Formula  System  Functional  Remark  Core-level Si 2p binding-energy shift (relative to the same atom without the defect) [eV]
nitrided SiO2 on Si(001)  Si atom (bonded to 1 F at 1.60 Å and 3 Si at 2.34 to 2.40 Å; bonded to the added F; 1.4 Å into the Si from the interface) at a Si dangling bond (backed by three Si) with added F (charge 0; 0.6 Å into the Si from the interface) in a stack  r2SCAN ΔSCF on HSE06 geometries  atoms' shifts narrowly missed their lab check; one small model of the interface; the frozen core made Si's shifts 12% too large in test molecules  0.98